Hg2W3MoSe8 (space group P-3m1), temperature: 300
functional: r²SCAN+rVV10
c-axis κ_lat at 300 K from first-principles Boltzmann transport (r²SCAN): 0.20 W m-1 K-1